## Hf₂CrC₃ (P6₃/mmc)
r²SCAN results
E_form: -0.63 eV atom⁻¹

## SnO2 (Fd-3m)
r²SCAN+rVV10 results
E_form: -1.31 eV atom⁻¹
experiment: SnO2 (tetragonal, P42/mnm): formation enthalpy -580.7 kJ/mol (298 K)

## Nb₈MoC₉ (I4/mmm)
r²SCAN results
E_form: -0.55 eV atom⁻¹

## Sn₂AsSe (R-3m)
GGA-PBEsol results
E_form: -0.23 eV atom⁻¹

## Ba₂Ta₅Nb₁₀O₃₂ (P-1)
r²SCAN results
E_form: -2.96 eV atom⁻¹

## CaPb₂ (P-3m1)
optB86b-vdW results
E_form: -0.29 eV atom⁻¹

## HfVN₃ (P6₃/mmc)
r²SCAN results
E_form: -1.16 eV atom⁻¹

## CaZrGeO5 (C2/c)
HSE06+D3 results
E_form: -2.90 eV atom⁻¹